Within r²SCAN+D3(BJ), ordered Ge₀.₅SiSn₀.₅C (space group #156) ([11̄00], [112̄0] shear strain component = +1.8%) is found to have a density of states within about 0.2 eV of the Fermi energy of 0.123 states/eV per atom, an E_strained − E_unstrained of 1.340 meV atom⁻¹ and a shear stress τ of 1.456 GPa.
Within PBEsol, BaSrZn2SiGe (space group P3m1) is found to have a density of states within about 0.2 eV of the Fermi energy of 0.271 states/eV per atom, a VRH shear modulus G of 36.14 GPa, a Young's modulus (Voigt–Reuss–Hill average) of 87.60 GPa, an elastic constant C11 of 115.1 GPa, an elastic constant C12 of 24.09 GPa and an elastic constant C13 of 29.61 GPa.
Rh2PtNiAl4 (space group R-3m) was studied in LDA, where its density of states within about 0.2 eV of the Fermi energy equals 0.559 states/eV per atom.
Nb4CuGa (space group I422) was studied in WC, where its density of states within about 0.2 eV of the Fermi energy equals 0.819 states/eV per atom.
Within LDA, Ti₂Ni (space group #139) is found to have a density of states within about 0.2 eV of the Fermi energy of 0.734 states/eV per atom and a ⟨vF⟩ of 3.501 10⁵ m/s.
WRuSiGe₃ (space group #8) was studied in rev-vdW-DF2, where its density of states within about 0.2 eV of the Fermi energy equals 0.416 states/eV per atom.
Within HSE06, HfV3CN2 (space group Imm2) is found to have a density of states within about 0.2 eV of the Fermi energy of 0.468 states/eV per atom.
InAl₃N₃As (space group #160) ((0001)-plane biaxial strain: +1.5%) was studied in r²SCAN, where its density of states within about 0.2 eV of the Fermi energy equals 0.087 states/eV per atom and its avg. in-plane stress (+ = tension) equals 3.418 GPa.
HfMoSi₂C₄ (space group #156) ((0001)-plane biaxial strain: +1%) was studied in HSE03 (remark: doubtful: the average over energy may be far from the value at the Fermi level itself, and can even change the other way), where its density of states within about 0.2 eV of the Fermi energy equals 0.275 states/eV per atom.
Within HSE06, Mo2Ru (space group P4/mmm) is found to have a density of states within about 0.2 eV of the Fermi energy of 0.923 states/eV per atom.
Within PBEsol, PdPt2Pb2 (space group R-3m) is found to have a density of states within about 0.2 eV of the Fermi energy of 0.599 states/eV per atom.
tin telluride (space group #62) (at 2 GPa) was studied in r²SCAN+SOC, where its density of states within about 0.2 eV of the Fermi energy equals 0.031 states/eV per atom.
Ti2InC (space group P63/mmc) (-2.25% uniaxial strain along [0001]) was studied in LDA (VWN), where its density of states within about 0.2 eV of the Fermi energy equals 0.319 states/eV per atom.
Within HSE06, VMoSi (space group Ima2) is found to have a density of states within about 0.2 eV of the Fermi energy of 0.491 states/eV per atom.
Within MS-PBEl, Nb4Ru3Mo2 (space group P-3m1) (remark: doubtful: the average over energy may be far from the value at the Fermi level itself, and can even change the other way) is found to have a density of states within about 0.2 eV of the Fermi energy of 0.900 states/eV per atom.
Within r²SCAN+SOC, VFe3 (space group I4/mmm) (remark: doubtful) is found to have a density of states within about 0.2 eV of the Fermi energy of 0.444 states/eV per atom, a maximum spin magnetic moment on a single atom of 2.664 μ_B and a largest orbital moment magnitude on any atom of 0.049 μ_B.
Within MS-PBEl, ZrPdGe (space group P-62m) is found to have a density of states within about 0.2 eV of the Fermi energy of 0.392 states/eV per atom.
YHfNb₂Ge₂ (space group #99) was studied in HSEsol, where its density of states within about 0.2 eV of the Fermi energy equals 0.519 states/eV per atom.
Within SCAN, Ti2W (space group P-3m1) is found to have a density of states within about 0.2 eV of the Fermi energy of 1.298 states/eV per atom and a ⟨vF⟩ of 2.857 10⁵ m/s.
CuNb₂Sb₃ (space group #115) (+1.5% strain along [001], no Poisson relaxation) was studied in HSE06, where its density of states within about 0.2 eV of the Fermi energy equals 0.450 states/eV per atom, its E_strained − E_unstrained equals 3.639 meV atom⁻¹ and its applied uniaxial stress (σ > 0 for tension) equals 3.553 GPa.
Within HSE06, CoAuIn₄ (space group #123) is found to have a density of states within about 0.2 eV of the Fermi energy of 0.476 states/eV per atom.
Within r²SCAN+D3(BJ), RuIr₂CuAl₄ (space group #99) is found to have a density of states within about 0.2 eV of the Fermi energy of 0.224 states/eV per atom.
Mo₂SnS₆ (space group #164) was studied in PBEsol, where its density of states within about 0.2 eV of the Fermi energy equals 0.270 states/eV per atom.
Within LDA, AuCuSi (space group #216) is found to have a density of states within about 0.2 eV of the Fermi energy of 0.351 states/eV per atom and a ⟨vF⟩ of 11.34 10⁵ m/s.
Within LDA, LaNiBi₂ (space group #129) is found to have a density of states within about 0.2 eV of the Fermi energy of 0.698 states/eV per atom.
Zr₄BN₃ (space group #221) was studied in HSE06, where its density of states within about 0.2 eV of the Fermi energy equals 0.263 states/eV per atom.
Zr₃AgZn₂ (space group #123) ((001)-plane biaxial strain: -0.8%) was studied in r²SCAN+rVV10, where its density of states within about 0.2 eV of the Fermi energy equals 0.568 states/eV per atom, its E_strained − E_unstrained equals 0.456 meV atom⁻¹ and its avg. in-plane stress (+ = tension) equals -0.547 GPa.
Within r²SCAN+SOC, Lu2AsBi (space group R-3m) (+2.4% biaxial strain in the (0001) plane, other dimensions held) is found to have a density of states within about 0.2 eV of the Fermi energy of 0.142 states/eV per atom, an E_strained − E_unstrained of 14.83 meV atom⁻¹ and an avg. in-plane stress (+ = tension) of 3.645 GPa.
Within PBEsol+SOC, ZrTiPd (space group #129) ((001)-plane biaxial strain: -1.6%) is found to have a density of states within about 0.2 eV of the Fermi energy of 0.975 states/eV per atom.
SrPdCd (space group #187) was studied in r²SCAN, where its density of states within about 0.2 eV of the Fermi energy equals 0.432 states/eV per atom, its orientationally averaged unscreened plasma frequency equals 5.145 eV, its Drude ħω_p (ab-plane component) equals 5.599 eV, its ωp ∥ c equals 4.087 eV, its direction-averaged ρλ equals 15.71 10⁻¹⁶ Ω m² and its ρ0λ within the basal plane equals 13.65 10⁻¹⁶ Ω m².
Within WC, Mo3Ir (space group Pm-3n) is found to have a density of states within about 0.2 eV of the Fermi energy of 1.131 states/eV per atom.
CaPtSiGe₂ (space group #107) ((110)-plane biaxial strain: +1.2%) was studied in PBEsol+SOC, where its density of states within about 0.2 eV of the Fermi energy equals 0.313 states/eV per atom.